Calculations on a (111)-oriented surface of CGa2Ti6 (Fm-3m) (18.7-Å-thick slab) with AM05 yield a density of states within about 0.2 eV of the Fermi level of 1.372 states/eV per atom, a spin polarisation near the Fermi level of 2.55 % and a largest spin moment on one atom of 0.721 μB.
With PBEsol+SOC, we obtain for the (110) surface of TiTa2 (I4/mmm) (7.0 Å film) a density of states within about 0.2 eV of the Fermi level of 1.586 states/eV per atom.
Calculations on In substituting for Ti in Ti2Pd3 (C2/m) (1 in 12) with r2SCAN yield a lattice constant a of 4.645 Å, a lattice constant b of 14.42 Å, a lattice constant c of 4.648 Å, a mean distance from the doped site to its 12 nearest neighbours of 2.943 Å and a change in volume per atom of 1.026 %.
With PBEsol, we obtain for BrCeCs2I5 (Cm) a formation energy of -1.63 eV/atom.
With PBEsol, we obtain for a (110)-oriented surface of Cu4ScZr3 (P4/mmm) (6.8-Å-thick slab) a density of states within about 0.2 eV of the Fermi level of 1.116 states/eV per atom.
With HSE06, we obtain for a (10-10)-oriented surface of AsAu3Mg4 (R-3m) (5.3-Å-thick slab) a density of states within about 0.2 eV of the Fermi level of 0.236 states/eV per atom.
With MACE-MPA-0 (machine-learned potential), we obtain for Hf incorporated on the Zr sublattice in PbSe4Tl2Zr (C2/c) (1 out of 4) a substitution energy of -0.04 eV.
With HSE06, we obtain for the (100) surface of CsAlSe2 (C2/c) (10.6 Å film) a computed band gap of 3.08 eV.
Calculations on a (110)-oriented surface of Al2Ru3TaTi4 (P4mm) (4.3-Å-thick slab) with r2SCAN yield a surface energy of 2.08 J/m2.
With HSE06, we obtain for Ag substituting for Pt (next to 10 Pt and 2 W) in WPt8 (I4/mmm) (1 in 24) a density of states within about 0.4 eV of the Fermi level of 0.565 states/eV per atom.
With PBEsol, we obtain for AsIn4PSb2 (I-4) a shear modulus (Hill average) of 24.27 GPa, a Young's modulus (Hill average) of 62.80 GPa, a highest zone-centre vibration of the computed cell of 297.6 cm⁻¹, an energy of mixing from In2PSb and In2AsSb in the I-42d structure of 0.757 meV/atom, a Poisson's ratio (Hill average) of 0.294 and a Vickers hardness (empirical estimate) of 3.665 GPa.
Calculations on the neutral H interstitial in Mo5NbW6 (Immm) (cell size N_atoms = 24) with r2SCAN yield a density of states within about 0.4 eV of the Fermi level of 0.443 states/eV per atom.
With r2SCAN, we obtain for a neutral Ni-on-Ru antisite (site 2 of 3) in Al4Nb2Ni3Ru3 (P1) (cell size N_atoms = 36) a mean outward shift of the defect site's first shell of neighbours of -0.017 Å and a largest shift of a host atom of 0.099 Å.
With PBEsol, we obtain for a (11-20)-oriented surface of Al4Co2PtRu (R-3m) (6.2-Å-thick slab) a density of states within about 0.2 eV of the Fermi level of 0.696 states/eV per atom.
Calculations on Sn substituting for Hf (site 5 of 5) in Hf5Se7Te3 (P3m1) (1 in 15) with BEEF-vdW (remark: doubtful: it includes the strain energy of another functional's geometry) yield a substitution energy of 2.94 eV.
With r2SCAN, we obtain for FeIrSi2Y (I-4m2) a density of states within about 0.4 eV of the Fermi level of 0.473 states/eV per atom.